When Cs2SnF6 [Fm-3m] is calculated with DFT-LDA, the hole mass (harmonic mean over directions) is 3.098 m_e, the shear modulus (Hill average) is 9.00 GPa, the Young's modulus (Hill average) is 24.63 GPa, the elastic constant C11 is 42.77 GPa and the elastic constant C12 is 25.34 GPa.
When Pb5STe4 [R-3m] (biaxial ε∥ = +0.75%, (11-20) plane) is calculated with PET-OMat-S (machine-learned potential), the energy relative to the unstrained cell is 0.814 meV/atom and the mean in-plane stress, positive in tension is 0.491 GPa.
When C4H6N2Se3 [P21/c] (with the lattice vectors of C4H6N2S3) is calculated with rVV10, the electron effective mass is 1.93 electron masses.
We ran HSE06 hybrid DFT on Nb2C [P-3m1] (+1.2% shear strain between [1-100] and [11-20]) and found that its density of states within about 0.2 eV of the Fermi level is 0.232 states/eV per atom, its mean Fermi velocity is 3.784 10⁵ m/s, its energy relative to the unstrained cell is 0.722 meV/atom and its shear stress is 1.556 GPa.
When Mo3IrPtAl3 [P3] (P3 ordering, 50% unlike pairs) is calculated with HSE06 hybrid DFT, the calculated band gap is 0.00 eV.
When Cu2CdSiTe4 [Aem2] is calculated with r2SCAN meta-GGA, the volume is 28.1 Å³ per atom.
We ran DFT (PBEsol) on RbBrI6 [R-3m] and found that its formation energy is -0.65 eV per atom.
When PuTl3 [Pm-3m] (under biaxial strain of +4.5% in the (111) plane, other dimensions fixed) is calculated with DFT-LDA (remark: doubtful: the result may have an error that comes from the set-up or the analysis), the largest spin moment on one atom is 5.342 μB.
When Cd5Pb3S7Te [Cm] is calculated with HSE06 hybrid DFT, the calculated band gap is 2.47 eV.
We ran r2SCAN+D3(BJ) on C18H10Cl2O2S2 [P-1] (-0.75% [100] uniaxial strain) and found that its energy relative to the unstrained cell is 0.065 meV/atom and its uniaxial stress, positive in tension is -0.116 GPa.
When B6NP5 [Pmm2] is calculated with r2SCAN+D4, the hole mass (harmonic mean over directions) is 0.281 m_e and the median energy of the optical transitions is 6.699 eV.
When ScCuZnAl [F-43m] is calculated with HSE12, the calculated band gap is 0.00 eV.
We ran DFT-LDA on B3 BeTe and found that its hole mass (harmonic mean over directions) is 0.271 m_e.
We ran HSE06 hybrid DFT on BaCa3O4 [Cmmm] and found that its longest distance from O to its first shell of neighbours is 2.612 Å.
When Ru2RhAl [P4/mmm] is calculated with HSE06 hybrid DFT (remark: doubtful: it includes the strain energy of another functional's geometry), the formation energy is -0.22 eV per atom.
We ran r2SCAN meta-GGA on WC-type VC and found that its magnetic moment is 0.41 μB per atom.
When MgNa2SiSe4 [I-42m] is calculated with DFT (PBEsol), the formation energy is -0.85 eV per atom.
When CdCoAl4O8 [F-43m] is calculated with DFT-LDA, the magnetic moment is 0.21 μB per atom.
We ran r2SCAN+rVV10 on Pt3Co3Al2 [Pmmm] and found that its magnetic moment is 0.65 μB per atom.
We ran r2SCAN meta-GGA on FePd7 [Fm-3m] and found that its lowest optical phonon at the zone centre (negative if imaginary) is 58.84 cm⁻¹.
We ran HISS on TiNb3S4Se4 [P3m1] (pressurized to 1.5 GPa) and found that its magnetic moment is 0.24 μB per atom.
When TaRuCoCu [Pmmm] is calculated with AM05, the volume is 12.9 Å³ per atom.
When ScGaInAlN4 [Pm] is calculated with PET-OMat-S (machine-learned potential), the formation energy is -0.86 eV per atom.
We ran r2SCAN+D4 on In4SiS3 [Fmmm] and found that its volume is 21.5 Å³ per atom.